Simulation summary

| crystal | symmetry | expt. | theory | result |
|---|---|---|---|---|
| tetragonal La2CoO4 | I4/mmm, tetragonal | La2CoO4 (Cmce): ordered moment = 2.9 μB (for Co) | DFT (r2SCAN) | largest atomic moment 2.35 μB; magnetisation 0.00 T; lead of parallel spins over the best other order -80 meV per magnetic atom |
| VO | Pmmn | - | DFT (r2SCAN) | largest atomic moment 2.05 μB; magnetisation 0.00 T; lead of parallel spins over the best other order -451 meV per magnetic atom |
| Y4As3 | R-3m | - | r2SCAN+D4 | largest atomic moment 0.06 μB; magnetisation 0.00 T; size of the spin polarisation at Fermi level 0.00 %; lead of parallel spins over the best other order -5 meV per magnetic atom |
| Fe2AsP | Pmc21, orthorhombic | - | DFT (r2SCAN) | largest atomic moment 1.63 μB; magnetisation 0.00 T; size of the spin polarisation at Fermi level 0.00 %; lead of parallel spins over the best other order -129 meV per magnetic atom |